a-SiO2 (4.1 OH/nm²), reaction O-H* + Ru(EtCp)2 → O-Ru(EtCp)* + EtCpH (Ru(EtCp)2 = bis(ethylcyclopentadienyl)ruthenium) at a full inhibitor layer of methanesulfonic acid (bound by MeSO3H + OH* → CH3SO3* + H2O; 3.4 per nm²), 1.45 nm² cell, gas at 10 Pa by transition-state theory on ωB97M-V//r2SCAN+rVV10 (remark: not checked against measurements; a spectator ligand has slipped on or left its metal; one patch of a glass that a learned potential made; the slab has a lower form; with estimated vibrations) → log10(net TOF / s⁻¹) at 150 °C, without competing reactions -43.5, log10(net TOF / s⁻¹) at 250 °C, without competing reactions -35.8, log10(net TOF / s⁻¹) at 350 °C, without competing reactions -30.6